| Formula | Symmetry | Functional | Hyperbolic window width [eV] | ⟨ε2^inter⟩ (800–2500 nm) |
|---|---|---|---|---|
| Mn3Cu4Ge2 | P-62m | r2SCAN | 0.00 | 48 |